compound	space group	case	functional	result
trigonal Ta5NbC3	P3m1	W-for-Ta substitution (W_Ta) (site 4 of 5), 1 in 20	PET-MAD-S 1.6 (machine-learned potential)	energy of substitution 0.95 eV
Na2CdSiSe4	I-4	(100) surface, 6.7 Å film	PET-MAD-S 1.6 (machine-learned potential)	surface energy per unit area 0.34 J/m^2
monoclinic Sc4Cu3AuGa4	Pm	-	PET-MAD-S 1.6 (machine-learned potential)	volume per atom 16.9 Å^3/atom
trigonal SbTe	P-3m1	Co-for-Sb substitution (Co_Sb) (site 1 of 3), 1 in 18	rev-vdW-DF2	a-axis lattice constant 4.294 Å; c-axis lattice parameter 23.58 Å; average bond length at the dopant site (6 nearest neighbors) 2.657 Å; volume change per atom -2.481 %